{"formula": "Er contact on BeTe(110)", "xc": "r2SCAN with HSE06 band edges", "remark": "this method failed a lab check: a barrier's change between two contacts on one III–V crystal; this method failed a lab check: a barrier's change between two nitrides or other such compounds on Si or Ge; 4f levels left out", "electron barrier [eV]": 0.81, "hole barrier [eV]": 1.59}
{"formula": "WS2 monolayer on a Ta2Se electrode", "xc": "r2SCAN+rVV10 with HSE06 band edges", "remark": "this method failed a lab check: a barrier's change between two contacts, against spectra", "electron barrier [eV]": 0.238, "hole barrier [eV]": 1.828}